Computed values

Q: What does EAM (force field) give for Pt₅PdCu₄(110) (P4/mmm, no. 123) (slab thickness = 5.8 Å)?
A: The surface formation energy is 2.37 J/m².